Calculated properties

Q: What does r²SCAN+rVV10 give for an individual Au adatom on the (2×1) reconstruction of Si(100) with all dimer atoms singly H-terminated?
A: The adatom–Si bond length (shortest) at the most stable site is 2.36 Å, the Δz from the clean surface's topmost atom, at the most stable binding site is -0.05 Å, the Bader charge at the most stable site is -0.84 e and the absolute Hirshfeld spin moment of the adatom at its most stable site is 0.32 Bohr magnetons.